First-principles data

Compound, Space group, Theory, Remark, "Energy of mixing ΔE_mix (reference states: CuHg2BS4 and CuHg2BSe4, both in space group I-4) [meV per atom]"
CuHg2BSe2S2, P1, HSE, doubtful: it includes the strain energy of another functional's geometry, 0.751